Calculations on a germanium-for-aluminum substitution next to a beryllium-for-aluminum substitution (Ge_Al–Be_Al) in wurtzite AlN (P6_3mc) (charge -1, spin 1/2, about Cs symmetry, nucleus: Al with 4 N at 1.86 to 1.90 Å, 3.16 Å from the atom with the most spin, mean of 2 alike) with PBEsol on HSE06 geometries (remark: this charge is never the stable one; rough, as it's sensitive to the k-mesh; the isotropic part lacks core polarization) yield an isotropic ²⁷Al hyperfine coupling a of 17.3 MHz and an axial ²⁷Al hyperfine coupling b (A∥ = a + 2b) of 1.25 MHz.